Calculated properties

Within r2SCAN+rVV10, the reaction O-GeH3* + H2O → O-GeH2(OH)* + H2 (co-reactant's ligand exchange; following O-H* + Ge2H6 → O-GeH3* + GeH4; the grafted Ge is bonded to one O of the surface; GeH3 = germyl) on α-cristobalite SiO2(101) surface with 4.9 single silanol groups/nm² (cell area 1.63 nm²) is found to have a TS bond length of the new Ge-O bond of 1.93 Å, a TS bond length of the new H-O bond of 1.35 Å, a dTS(H-H) for the new bond of 0.97 Å, a transition-state O-H bond length, shorter of the two bonds broken of 1.08 Å, a transition-state O-H bond length, longer of the two bonds broken of 1.25 Å and a TS bond length of the scissile Ge-H bond of 1.88 Å.